DFT results

With r2SCAN, we obtain for Fe2GaB2 (space group Cmmm, No. 65) a density of 7.38 g/cc, a ΔE vs. competing phases of 77 meV per atom, a cohesive energy of 5.04 eV/atom and a DOS at E_F of 0.17 per eV per atom.
With r²SCAN+rVV10, we obtain for (H3O)Cd(HCl)Cl2F (space group C2/m, No. 12) a density of 2.80 g/cc, a ΔE vs. competing phases of 30 meV per atom and a cohesive energy of 3.05 eV/atom.
Calculations on CaMg2Zr3N6 (space group R3m, No. 160) with r2SCAN yield a density of 4.77 g/cc, a ΔE vs. competing phases of 88 meV per atom and a cohesive energy of 5.85 eV/atom.
Calculations on TaNi6Te2 (space group I4mm, No. 107) with r2SCAN yield a density of 9.83 g/cc, a ΔE vs. competing phases of 29 meV per atom, a cohesive energy of 4.70 eV/atom and a DOS at E_F of 0.51 per eV per atom.
With r²SCANh, we obtain for CuTiRuO6 (space group Cmmm, No. 65) a density of 5.64 g/cc and a ΔE vs. competing phases of 86 meV per atom.
When CaGe2O5 (phase not stated) is measured, the density is 4.86 g/cm³. Calculations on CaGe2O5 (space group Cmce, No. 64) with r2SCAN yield a density of 5.04 g/cc and a cohesive energy of 5.19 eV/atom.
Calculations on Sn4W4O17 (space group P1) with r²SCAN+U yield a density of 7.32 g/cc and a ΔE vs. competing phases of 81 meV per atom.
Calculations on Y2MgCo2 (space group Immm, No. 71) with r2SCAN yield a density of 5.26 g/cc, a ΔE vs. competing phases of 66 meV per atom, a cohesive energy of 3.94 eV/atom and a DOS at E_F of 0.55 per eV per atom.
With r2SCAN, we obtain for Sc6Pd7Al16 (space group Fm-3m, No. 225) a density of 4.96 g/cc, a ΔE vs. competing phases of 81 meV per atom, a cohesive energy of 4.50 eV/atom and a DOS at E_F of 0.55 per eV per atom.
Calculations on YWN3 (space group Ia-3, No. 206) with r2SCAN yield a density of 7.81 g/cc, a ΔE vs. competing phases of 53 meV per atom and a cohesive energy of 6.46 eV/atom.
With r2SCAN, we obtain for Be2Si2AsP3 (space group C2) a density of 2.92 g/cc, a ΔE vs. competing phases of 4 meV per atom and a cohesive energy of 4.15 eV/atom.
With r2SCAN, we obtain for Li3La4ZnSbO4Te3 (space group Cm, No. 8) a density of 5.80 g/cc, a ΔE vs. competing phases of 36 meV per atom and a cohesive energy of 5.00 eV/atom.